DFT results

V_Se+O near the a-Al2O3/1L-WSe2 interface, 1.6 Å into the monolayer WSe2 from interface 1 by r²SCAN+rVV10 (remark: one site in one model; includes a wider rearrangement of the stack; an unsure charge correction; the same calculation in HSE06 missed its lab check) → (0/-2) charge transition level above the VBM of monolayer WSe2 1.35 eV
vacant O site near the amorphous HfO2/monolayer WSe2 interface, 4.6 Å into the amorphous HfO2 from interface 1, at a site bonded to 4 Hf by HSE06+D3(BJ) (remark: one site in one model; one charge is only metastable; a lower structure may be missing; this method missed its lab check) → (+2/+1) charge transition level above the VBM of monolayer WSe2 1.91 eV, ε(+2/+1) below the CBM of monolayer WSe2 -0.16 eV, defect level (+2/+1) above E_V of a-HfO2 4.25 eV, conduction band minimum of amorphous HfO2 minus the (+2/+1) charge transition level 1.30 eV